First-principles data

crystal & space group & case & theory & remark & result \\
\hline
Ga2Co2Ge & No. 164 & - & DFT-HSE06 & without LO-TO splitting & highest phonon wavenumber at q = 0 (without LO–TO splitting) 280 cm⁻¹ \\
CsRbS & P42/mmc & - & DFT-PBEsol & - & conduction-band effective mass 0.34 m₀ \\
MgLiRbS2 & No. 119 & - & DFT (LDA) & - & E_f -1.48 eV per atom \\
GaInTe & No. 156 & +2% uniaxial strain along [0001] & r2SCAN+SOC & - & atomic volume 27.5 A^3/atom \\